First-principles data

Q: What does RPBE//rev-vdW-DF2 give for the reaction CHCHCHCHCC* + O* → CHCCHCHCC* + OH* on Mo(110) (remark: a lower path, on which other bonds change too, may exist)?
A: The ΔE‡ from the separately adsorbed reactants is 1.75 eV.

Task: estimate the RPBE//rev-vdW-DF2 result for the reaction cyclo[C(CH(CH3)2)CHCHC(CH2)CHCH]* + O* → cyclo[C(C(CH3)2)CHCHC(CH2)CHCH]* + OH* on Ru(0001).
Answer: ΔE‡ from the separately adsorbed reactants 1.63 eV

Task: estimate the rev-vdW-DF2 result for the surface reaction CH$_{3}$CH(CH$_{2}$)NCHCNC(CH$_{2}$)CH$_{2}$* + O* ⟶ CH$_{3}$CH(CH)NCHCNC(CH$_{2}$)CH$_{2}$* + OH* on the Ni(111) slab (remark: this method missed its lab check).
Answer: ΔE‡ from the separately adsorbed reactants 1.11 eV

Q: What does RPBE//rev-vdW-DF2 give for the Nb(CH$_{3}$)$_{3}$Cl$_{2}$* + SiCl$_{3}$* → Nb(CH$_{3}$)$_{3}$Cl* + SiCl$_{4}$* step on the (10$\bar{1}$2) surface of NbSi$_{2}$ with Si termination (remark: the surface itself rearranges; only an estimate, as no saddle converged)?
A: The ΔE‡ from the separately adsorbed reactants is 1.36 eV.

Task: estimate the optB88-vdW//rev-vdW-DF2 result for the reaction CoCl* + H* → Co* + HCl* on Si-terminated CoSi2(111) precovered with 8.1 Cl per nm² (1.12 nm² of surface per periodic cell) (remark: the same calculation in rev-vdW-DF2 missed its lab check on clean surfaces' barriers; the layer rearranges into a higher form than its reference, and a lower one may exist; the surface itself rearranges; only an estimate, as no saddle converged).
Answer: ΔE‡ from the separately adsorbed reactants 1.11 eV

Task: estimate the optB88-vdW//rev-vdW-DF2 result for the surface step AlH(CH₃)₂* + RhCl(PF₃)₂* → AlH(CH₃)₂Cl* + Rh(PF₃)₂* on the Al/Rh-terminated (110) face of RhAl (remark: the same calculation in rev-vdW-DF2 missed its lab check; a bond is so stretched that an adsorbate may be little more than its pieces; the barrier may be far too high, as the path may not begin at the reactant's lowest pose; only an estimate, as no saddle converged).
Answer: ΔE‡ from the separately adsorbed reactants 1.51 eV

Q: What does r²SCAN+rVV10//rev-vdW-DF2 give for the surface reaction TiBr$_{4}$* + AlI$_{2}$* → AlBrI$_{2}$* + TiBr$_{3}$* on the Al-terminated γ-TiAl(110) surface (remark: the same calculation in rev-vdW-DF2 missed its lab check; the energy of spin polarization is rev-vdW-DF2's; the slab's lower magnetic state isn't used; further bonds break past the saddle)?
A: The ΔE‡ from the separately adsorbed reactants is 0.32 eV.

Task: estimate the rev-vdW-DF2 result for the reaction Si2H6* + Cl* → SiH3SiH2* + HCl* on Ru/Si-terminated CsCl-type RuSi(110) (remark: this method missed its lab check; an adsorbate has partly split; the top lies below the separated reactants or products).
Answer: ΔE‡ from the separately adsorbed reactants 0.76 eV

Q: What does RPBE//rev-vdW-DF2 give for WCl$_{5}$* + Si* → WCl$_{4}$* + SiCl* on Si-terminated tetragonal WSi$_{2}$(112) (remark: a lower path, on which other bonds change too, may exist; a reactant or product has no intact minimum)?
A: The ΔE‡ from the separately adsorbed reactants is 1.00 eV.

Q: What does r²SCAN+rVV10//rev-vdW-DF2 give for the surface reaction CH$_{3}$CHC(O)CHCHCHC* + O* ⟶ CH$_{2}$CHC(O)CHCHCHC* + OH* on the Rh(111) slab (remark: the same calculation in rev-vdW-DF2 missed its lab check; the barrier may be too low, as DFT didn't follow the whole path; the slab's lower magnetic state isn't used)?
A: The ΔE‡ from the separately adsorbed reactants is 1.33 eV.

Q: What does rev-vdW-DF2 give for the Al(CH$_{3}$)$_{3}$Cl* + Ti(CH$_{3}$)Cl$_{2}$* → Ti(CH$_{3}$)$_{2}$Cl$_{2}$* + Al(CH$_{3}$)$_{2}$Cl* step on the (110) surface of Al$_{3}$Ti with Al termination (remark: this method missed its lab check; the saddle is only one stage's, and another may be higher; DFT didn't follow the whole path)?
A: The ΔE‡ from the separately adsorbed reactants is 0.14 eV.

Q: What does r²SCAN+rVV10//rev-vdW-DF2 give for the reaction Ta(Cp)* + H* → Ta* + CpH* on Al-terminated Al3Ta(110) (remark: the same calculation in rev-vdW-DF2 missed its lab check; only an estimate, as no saddle converged)?
A: The ΔE‡ from the separately adsorbed reactants is 3.24 eV.

Q: What does optB88-vdW//rev-vdW-DF2 give for the surface reaction NH$_{3}$* + O* ⟶ NH$_{2}$* + OH* on the Ir(211) slab (remark: the same calculation in rev-vdW-DF2 missed its lab check; the barrier may be too low, as DFT didn't follow the whole path)?
A: The ΔE‡ from the separately adsorbed reactants is 0.82 eV.

Task: estimate the RPBE//rev-vdW-DF2 result for the surface step Al(C$_{2}$H$_{5}$)* + H* → Al* + C$_{2}$H$_{6}$* on the Al/Sc-terminated Al$_{3}$Sc(111) surface.
Answer: ΔE‡ from the separately adsorbed reactants 2.02 eV

Task: estimate the optB88-vdW//rev-vdW-DF2 result for the reaction SiI* + H* → HI* + Si* on Si-terminated tetragonal MoSi2(112) precovered with 7.3 Si per nm² (1.24 nm² of surface per periodic cell) (remark: the same calculation in rev-vdW-DF2 missed its lab check on clean surfaces' barriers; the surface itself rearranges; the layer rearranges into a lower form than its reference; an adsorbed state may be short-lived; the search may have missed a lower arrangement of the layer; only an estimate, as no saddle converged).
Answer: ΔE‡ from the separately adsorbed reactants 2.53 eV

Task: estimate the r²SCAN+rVV10//rev-vdW-DF2 result for the reaction Ti(NH)F* + H* → Ti(NH)* + HF* on N/Ti-terminated TiN(100) (remark: the same calculation in rev-vdW-DF2 missed its lab check; freeing the products takes more than this barrier; a reactant or product has no intact minimum).
Answer: ΔE‡ from the separately adsorbed reactants 2.65 eV

Task: estimate the optB88-vdW//rev-vdW-DF2 result for the H$_{2}$O(a) + O(a) → 2 OH(a) step on the CoAl(110) slab with both Al and Co in the terminating layer (remark: the same calculation in rev-vdW-DF2 missed its lab check; a lower minimum lies just before the saddle; the top lies below the separated reactants or products).
Answer: ΔE‡ from the separately adsorbed reactants -0.06 eV

Task: estimate the rev-vdW-DF2 result for the reaction Al(N(CH3)2)3* + Ni(tmeda)Cl2* → Al(N(CH3)2)3Cl* + Ni(tmeda)Cl* on Al/Ni-terminated NiAl(110) (tmeda: tetramethylethylenediamine) (remark: this method missed its lab check; only an estimate, as no saddle converged).
Answer: ΔE‡ from the separately adsorbed reactants 0.42 eV

Q: What does r²SCAN+rVV10//rev-vdW-DF2 give for the reaction Co(iPr-amd)2* + H* → Co(iPr-amd)* + HiPr-amd* on Co/Si-terminated CoSi(100) (HiPr-amd: N,N'-diisopropylacetamidine, iPr-amd: N,N'-diisopropylacetamidinate) (remark: the same calculation in rev-vdW-DF2 missed its lab check; the energy of spin polarization is rev-vdW-DF2's; close to its periodic image, so may depend on the cell's size; the barrier may be far too high, as the path may not begin at the reactant's lowest pose; the slab's lower magnetic state isn't used)?
A: The ΔE‡ from the separately adsorbed reactants is 1.33 eV.

Task: estimate the optB88-vdW//rev-vdW-DF2 result for the surface reaction HCOOH* + I* ⟶ HCOO* + HI* on the Cu(111) slab (remark: the same calculation in rev-vdW-DF2 missed its lab check; the top lies below the separated reactants or products).
Answer: ΔE‡ from the separately adsorbed reactants 1.02 eV

Task: estimate the RPBE//rev-vdW-DF2 result for *NH$_{3}$ + *Cl → *NH$_{2}$ + *HCl on the mixed Ni/Si-terminated NiSi(111) surface (remark: the top lies below the separated reactants or products).
Answer: ΔE‡ from the separately adsorbed reactants 1.31 eV

Q: What does rev-vdW-DF2 give for the surface step Al(CH₃)₃* + RuCl₄* → Al(CH₃)₃Cl* + RuCl₃* on the aluminum-terminated (100) face of RuAl (remark: this method missed its lab check; close to its periodic image, so may depend on the cell's size; further bonds break past the saddle)?
A: The ΔE‡ from the separately adsorbed reactants is 0.60 eV.

Task: estimate the rev-vdW-DF2 result for the Langmuir–Hinshelwood reaction between NH$_{3}$* and Cl* giving NH$_{2}$* and HCl* on Si-terminated TiSi(210) (axis convention b < c < a) (remark: this method missed its lab check; a lower minimum lies just before the saddle).
Answer: ΔE‡ from the separately adsorbed reactants 1.75 eV